Simulation summary

| crystal | case | method | remark | (0/2+) defect level below the bottom of the conduction band [eV] | (0/2+) defect level above the top of the valence band [eV] |
|---|---|---|---|---|---|
| peroxo species hosting self-trapped holes (charge state +2) in reduced-density a-InGaZnO4 (5.53 g/cm³) | within a few Å of a VBM O site, initial bond lengths: O–Ga 1.84 Å, O–Zn 1.87 and 1.91 Å | HISS | a learned potential made the glass; not checked against measurements, and a related check on crystals missed; one site in one model | 2.23 | 1.33 |